At the PET-MAD-S 1.6 (machine-learned potential) level, orthorhombic intermetallic TaMo7 (#71) shows a B0 of 177 GPa.
At the r2SCAN+SOC level, tetragonal intermetallic Sr2PtAuZn12 (#139) shows a theoretical band-gap energy of 0.00 eV.
According to rev-vdW-DF2, PdS2O5 (C2/c) (+2.4% biaxial strain in the (010) plane, other dimensions held) has a ΔE vs. the undeformed cell of 0.678 meV atom⁻¹ and a ⟨σ∥⟩ (tension positive) of 0.710 GPa.
According to HSE06, orthorhombic RbAuSe (rubidium gold selenide) (#63) (-1% biaxial strain in the (001) plane) has a theoretical band-gap energy of 2.71 eV.
According to GW (G0W0@r2SCAN), Rb2AsSnH (P21/m) has a theoretical band-gap energy of 1.50 eV.
According to PET-MAD-S 1.6 (machine-learned potential), orthorhombic PbHg4S2Se3 (#44) has an average volume per atom of 30.0 A^3/atom.
According to HSE06, monoclinic CaCoF5 (calcium cobalt fluoride) (#12) (-1% biaxial strain in the (001) plane) has a theoretical minimum direct band gap of 4.497 eV, a largest local magnetic moment (spin contribution) of 3.301 Bohr magnetons, a ΔE vs. the undeformed cell of 2.502 meV atom⁻¹ and a ⟨σ∥⟩ (tension positive) of -2.322 GPa.
At the PBEsol level, monoclinic ordered Mg0.5Zn0.5SnP2O8 (#12) shows a theoretical band-gap energy of 2.76 eV.